Simulation summary

HSE06-D3(BJ)//r2SCAN+rVV10 with a ωB97M-V cluster correction run on β-Si3N4(0001) at surface densities of 6.0 F nm⁻² and 6.0 NH nm⁻², etch step (*N)SiF3 + HF(g) → *NH + SiF4(g) (HF breaking the last Si-N back bond; once the site has reacted with 2 HF), 1.50 nm² supercell (remark: r2SCAN+rVV10 missed its lab check on barriers) finished: activation barrier (from the adsorbed state) = 1.28 eV, transition-state energy (relative to the separated reactants) = 0.97 eV, reverse barrier (from the adsorbed products) = 1.98 eV
HSE06-D3(BJ)//r2SCAN+rVV10 run on bare wurtzite ZnO(10-10), reaction ZnEt2 → ZnEt* + Et* (dissociative adsorption), 1.34 nm² cell (remark: r2SCAN+rVV10 missed its lab check on barriers; a lower path may exist) finished: activation barrier (from the adsorbed state) = 0.06 eV, transition-state energy (relative to the separated reactants) = -1.74 eV, overall barrier (largest rise from any state to a later one) = 0.10 eV
RPBE//r2SCAN+rVV10 run on amorphous HfO2 surface with an F coverage of 6.7 nm⁻², ligand transfer F* + SiCl3(CH3) → Cl* + SiFCl2(CH3), which hands Cl to a top Hf atom (originally bonded to 5 F and 1 O), surface unit cell of 1.19 nm² (remark: r2SCAN+rVV10 missed its lab check on barriers; one patch of a glass that a learned potential made; the barrier may be largely the molecule's release from another site; the surface is metastable, as it has a lower form) finished: activation barrier (from the adsorbed state) = 0.75 eV, transition-state energy (relative to the separated reactants) = 1.07 eV, reverse barrier (from the adsorbed products) = 0.67 eV, overall barrier (largest rise from any state to a later one, desorption included) = 1.07 eV
HSE06-D3(BJ)//r2SCAN+rVV10 with a ωB97M-V cluster correction run on otherwise hydrogen-terminated Ge(110) surface, reaction In(CH3)3(g) → In(CH3)2* + CH3* (dissociative adsorption) at two bonded surface atoms (bare Ge and bare Ge), surface cell area 1.36 nm² (remark: r2SCAN+rVV10 missed its lab check on barriers) finished: activation barrier (from the adsorbed state) = 0.17 eV, transition-state energy (relative to the separated reactants) = -0.62 eV, reverse barrier = 1.98 eV, overall barrier (largest rise from any state to a later one) = 0.17 eV
HSE06-D3(BJ)//r2SCAN+rVV10 run on amorphous HfF4, ligand transfer F* + SiHCl(CH3)2 → H* + SiFCl(CH3)2, which hands H to a top Hf atom (originally bonded to 6 F), surface unit cell of 1.39 nm² (remark: r2SCAN+rVV10 missed its lab check on barriers; one site of one small amorphous model) finished: activation barrier (from the adsorbed state) = 1.21 eV, transition-state energy (relative to the separated reactants) = 0.37 eV, reverse barrier (from the adsorbed products) = 0.26 eV, overall barrier (largest rise from any state to a later one, desorption included) = 1.71 eV
r2SCAN+rVV10 run on α-cristobalite SiO2(101) surface with 4.9 single silanol groups/nm², reaction Si-O-H* + SiMe3(NMe2) → Si-O-SiMe3* + HNMe2 (next cycle's ligand exchange; following O-H* + SiCl4 → O-SiCl3* + HCl and then O-SiCl3* + H2O → O-SiCl2(OH)* + HCl and then O-SiCl2(OH)* + H2O → O-SiCl(OH)2* + HCl and then O-SiCl(OH)2* + H2O → O-Si(OH)3* + HCl; the grafted Si is bonded to one O of the surface), 1.63 nm² surface cell (remark: this method missed its lab check on barriers; a barrierless path may exist) finished: activation barrier (from the adsorbed state) = 0.73 eV, transition-state energy (relative to the separated reactants) = -0.24 eV, reverse barrier (from the adsorbed products) = 1.10 eV
HSE06-D3(BJ)//r2SCAN+rVV10 with a ωB97M-V cluster correction run on hydrogen-terminated silicon (110) with one Si-H bond per top-layer atom, etch step F2(g) → F (on the site's neighbour Si) + F (on the site's own Si), with the surface's Si-Si parted (the first reaction of F2 near the Si-Si back bond of (*Si)(*SiH)SiF2; once the site has reacted with 1 HF), 1.25 nm² supercell (remark: r2SCAN+rVV10 missed its lab check on barriers; another bond may react more easily; its electronic state is in doubt; the saddle may be that of another motion) finished: activation barrier (from the adsorbed state) = 0.01 eV, transition-state energy (relative to the separated reactants) = -0.07 eV, reverse barrier = 7.60 eV, overall barrier (largest rise from any state to a later one) = 0.01 eV
r2SCAN+rVV10 run on Si0.5Ge0.5(100), with OH on each dimer's Si and H on its Ge, on alternate sides of the row, reaction O-H* + TiCl4 → O-TiCl3* + HCl (first ligand exchange), 1.22 nm² cell (remark: this method missed its lab check on barriers; one random arrangement of the alloy) finished: activation barrier (from the adsorbed state) = 0.58 eV, transition-state energy (relative to the separated reactants) = -0.28 eV, reverse barrier (from the adsorbed products) = 0.36 eV, overall barrier (largest rise from any state to a later one, desorption included) = 0.58 eV
HSE06-D3(BJ)//r2SCAN+rVV10 run on unmodified (001) face of monoclinic-phase WO3, etch step CH2F2(g) → CH2F (on 1 O) + F (on 1 W) (CH2F2 breaking its C-F bond), surface unit cell of 1.08 nm² (remark: not checked against measurements) finished: activation barrier (from the adsorbed state) = 1.83 eV, transition-state energy (relative to the separated reactants) = 1.35 eV, reverse barrier = 1.54 eV, overall barrier (largest rise from any state to a later one) = 1.83 eV
HSE06-D3(BJ)//r2SCAN+rVV10 run on hydroxylated monoclinic ZrO2(-111), with 2.3 terminal OH, 2.3 bridging OH and 2.3 H2O per nm², reaction O-H* + Sn(NMe2)4 → O-Sn(NMe2)3* + HNMe2 (first ligand exchange), 1.33 nm² cell (remark: r2SCAN+rVV10 missed its lab check on barriers; a barrierless path may exist; a lower path may exist) finished: activation barrier (from the adsorbed state) = 0.11 eV, transition-state energy (relative to the separated reactants) = -1.34 eV, reverse barrier (from the adsorbed products) = 0.10 eV
HSE06-D3(BJ)//r2SCAN+rVV10 run on hydroxylated rutile SnO2(110), with 4.7 terminal OH and 4.7 bridging OH per nm², reaction O-Ga(NMe2)2* + H2O → O-Ga(NMe2)(OH)* + HNMe2 (co-reactant's ligand exchange; following O-H* + Ga(NMe2)3 → O-Ga(NMe2)2* + HNMe2; the grafted Ga is bonded to one O and one OH of the surface), 1.29 nm² cell (remark: r2SCAN+rVV10 missed its lab check on barriers; a barrierless path may exist; a structure isn't fully relaxed; charge probably enters the slab's conduction band, so it's sensitive to the k-mesh and method; sensitive to the slab's thickness; the reference surface relaxed to a lower form; the starting surface has a lower form; the surface rearranged as it relaxed) finished: activation barrier (from the adsorbed state) = 0.46 eV
ωB97M-V//r2SCAN+rVV10 run on ScF3(100), fivefold site, ligand transfer F* + Al(CH3)3 → CH3* + AlF(CH3)2, which hands CH3 to a top Sc atom (originally bonded to 5 F), surface unit cell of 1.62 nm² (remark: r2SCAN+rVV10 missed its lab check on barriers; a lower path may exist; no saddle was found) finished: activation barrier (from the adsorbed state) = 2.54 eV
ωB97M-V//r2SCAN+rVV10 with a CCSD(T) cluster correction run on diamond(100)-2×1 with two H per surface dimer, one on each atom, etch step (*C)2(*CH)CH + H(g) → (*C)(*CH)CH2 + *C• (H• breaking the C-C back bond), surface unit cell of 1.01 nm² (remark: this method missed its lab check on barriers; semilocal DFT tends to lower or remove radicals' barriers) finished: activation barrier (from the adsorbed state) = 1.79 eV, transition-state energy (relative to the separated reactants) = 1.81 eV, reverse barrier = 1.03 eV, overall barrier (largest rise from any state to a later one) = 1.81 eV
rev-vdW-DF2//r2SCAN+rVV10 run on otherwise bare GaN(10-10) surface under −1.5% biaxial strain, reaction CH3* + H* → CH4(g) (recombinative desorption) at two bonded surface atoms (Ga-CH3 and N-H), surface cell area 1.28 nm² (remark: r2SCAN+rVV10 missed its lab check on barriers) finished: activation barrier = 2.37 eV, reverse barrier (from the adsorbed products) = 1.03 eV
ωB97M-V//r2SCAN+rVV10 run on chlorinated α-Al2O3(0001), with 5.1 terminal Cl and 5.1 bridging OH per nm², reaction O-H* + SiH(NMe2)3 → O-SiH(NMe2)2* + HNMe2 (first ligand exchange), surface cell area 1.37 nm² (remark: r2SCAN+rVV10 missed its lab check on barriers) finished: activation barrier (from an intermediate) = 2.75 eV, transition-state energy (relative to the separated reactants) = 0.60 eV, reverse barrier (from an intermediate) = 2.45 eV
HSE06-D3(BJ)//r2SCAN+rVV10 run on otherwise uncovered (10-10) surface of GaN, reaction H* + H* → H2(g) (recombinative desorption) at two bonded surface atoms (B-H and N-H), surface cell area 1.32 nm² (remark: r2SCAN+rVV10 missed its lab check on barriers) finished: activation barrier = 2.08 eV, reverse barrier (from the adsorbed products) = 1.30 eV